Calculated properties

| compound | space group | functional | result |
|---|---|---|---|
| orthorhombic CsLuMgSe3 | #63 | r2SCAN+rVV10 | nearest-neighbour bond length d(Mg–Se) 2.51 angstrom; nearest-neighbour bond length d(Lu–Se) 2.84 angstrom; nearest-neighbour bond length d(Cs–Se) 3.61 angstrom |
| Sr2Pd4InBi3 | P-4m2 | r2SCAN+rVV10 | nearest-neighbour bond length d(Pd–Bi) 2.69 angstrom; nearest-neighbour bond length d(Pd–In) 2.74 angstrom; nearest-neighbour bond length d(Sr–Pd) 3.54 angstrom |
| CuCoMnTe3 | P21/m | r2SCAN+rVV10 | nearest-neighbour spacing d(Co–Co) 2.51 angstrom; nearest-neighbour bond length d(Co–Te) 2.52 angstrom; nearest-neighbour bond length d(Cu–Te) 2.58 angstrom; nearest-neighbour bond length d(Mn–Te) 2.68 angstrom |
| Pt2AgAu | R3m | r²SCAN | nearest-neighbour spacing d(Ag–Ag) 2.81 angstrom; nearest-neighbour spacing d(Au–Au) 2.81 angstrom; nearest-neighbour spacing d(Pt–Pt) 2.81 angstrom |
| orthorhombic Ca6Pd2In | #71 | r²SCAN | nearest-neighbour spacing d(Pd–Pd) 2.84 angstrom; nearest-neighbour bond length d(Ca–Pd) 2.93 angstrom; nearest-neighbour bond length d(Pd–In) 3.13 angstrom; nearest-neighbour bond length d(Ca–In) 3.29 angstrom |
| monoclinic Ce2PuSb2N2 | #12 | r²SCAN | nearest-neighbour bond length d(Pu–N) 2.26 angstrom; nearest-neighbour bond length d(Ce–N) 2.27 angstrom; nearest-neighbour bond length d(Pu–Sb) 3.08 angstrom |
| monoclinic Sr2EuReO6 | #12 | r²SCAN | nearest-neighbour bond length d(Re–O) 1.94 angstrom; nearest-neighbour bond length d(Eu–O) 2.32 angstrom; nearest-neighbour bond length d(Sr–O) 2.53 angstrom |
| tetragonal MgNiPtZn | #119 | r²SCAN | nearest-neighbour bond length d(Mg–Ni) 2.63 angstrom; nearest-neighbour bond length d(Mg–Pt) 2.63 angstrom; nearest-neighbour bond length d(Ni–Zn) 2.63 angstrom |
| MgScVO4 | C2/m | r2SCAN+U | nearest-neighbour bond length d(Mg–O) 1.97 angstrom; nearest-neighbour bond length d(V–O) 2.04 angstrom; nearest-neighbour bond length d(Sc–O) 2.08 angstrom |
| orthorhombic Sr3In | #71 | r²SCAN | nearest-neighbour bond length d(Sr–In) 3.41 angstrom |
| triclinic C15H12N2O4S | #2 | r2SCAN+rVV10 | nearest-neighbour bond length d(H–N) 1.01 angstrom; nearest-neighbour bond length d(C–H) 1.08 angstrom; nearest-neighbour bond length d(C–N) 1.16 angstrom; nearest-neighbour bond length d(C–O) 1.35 angstrom; nearest-neighbour spacing d(C–C) 1.37 angstrom; nearest-neighbour bond length d(C–S) 1.71 angstrom |
| trigonal AlSnAsO6 | #163 | r²SCAN | nearest-neighbour bond length d(As–O) 1.83 angstrom; nearest-neighbour bond length d(Al–O) 1.88 angstrom; nearest-neighbour bond length d(Sn–O) 2.09 angstrom |
| Sr5GeBi2 | Pnma | r2SCAN+rVV10 | nearest-neighbour bond length d(Sr–Ge) 3.10 angstrom; nearest-neighbour bond length d(Sr–Bi) 3.45 angstrom |
| trigonal Ni2IrZn6 | #164 | r²SCAN | nearest-neighbour bond length d(Ir–Zn) 2.51 angstrom; nearest-neighbour bond length d(Ni–Zn) 2.51 angstrom; nearest-neighbour spacing d(Zn–Zn) 2.54 angstrom |
| triclinic C28H26Cl6N4Pt | #2 | r2SCAN+rVV10 | nearest-neighbour bond length d(N–H) 1.02 angstrom; nearest-neighbour bond length d(H–C) 1.08 angstrom; nearest-neighbour bond length d(N–C) 1.32 angstrom; nearest-neighbour spacing d(C–C) 1.36 angstrom; nearest-neighbour bond length d(Pt–Cl) 2.33 angstrom |
| monoclinic Ba3SrPa2O9 | #5 | r²SCAN | nearest-neighbour bond length d(Pa–O) 2.10 angstrom; nearest-neighbour bond length d(Sr–O) 2.47 angstrom; nearest-neighbour bond length d(Ba–O) 2.65 angstrom |
| ScRuRhSi | F-43m | r²SCAN | nearest-neighbour bond length d(Ru–Si) 2.63 angstrom; nearest-neighbour bond length d(Sc–Rh) 2.63 angstrom; nearest-neighbour bond length d(Sc–Ru) 2.63 angstrom |
| hexagonal Gd3Mg3CuAl2 | #189 | r²SCAN | nearest-neighbour bond length d(Mg–Cu) 2.83 angstrom; nearest-neighbour bond length d(Mg–Al) 2.89 angstrom; nearest-neighbour bond length d(Gd–Cu) 3.03 angstrom |
| rhombohedral Y3ZrFe8 | #160 | r²SCAN | nearest-neighbour spacing d(Fe–Fe) 2.55 angstrom; nearest-neighbour bond length d(Zr–Fe) 2.98 angstrom; nearest-neighbour bond length d(Y–Fe) 2.99 angstrom |
| NiCrTe3 | R-3 | r²SCAN | nearest-neighbour bond length d(Ni–Te) 2.63 angstrom; nearest-neighbour bond length d(Cr–Te) 2.73 angstrom |
| monoclinic Sc6AsP3S2 | #12 | r²SCAN | nearest-neighbour bond length d(Sc–P) 2.61 angstrom; nearest-neighbour bond length d(Sc–S) 2.67 angstrom; nearest-neighbour bond length d(Sc–As) 2.69 angstrom |
| Ba6SbS2Cl3 | C2/m | r2SCAN+rVV10 | nearest-neighbour bond length d(Ba–S) 3.15 angstrom; nearest-neighbour bond length d(Ba–Cl) 3.18 angstrom; nearest-neighbour bond length d(Ba–Sb) 3.31 angstrom |
| Sr2Mg4InGe3 | P-4m2 | r²SCAN | nearest-neighbour bond length d(Mg–Ge) 2.62 angstrom; nearest-neighbour bond length d(Mg–In) 2.82 angstrom; nearest-neighbour bond length d(Sr–Ge) 3.48 angstrom |
| SbOF3 | Imma | r2SCAN+rVV10 | nearest-neighbour bond length d(Sb–F) 1.88 angstrom; nearest-neighbour bond length d(Sb–O) 1.93 angstrom |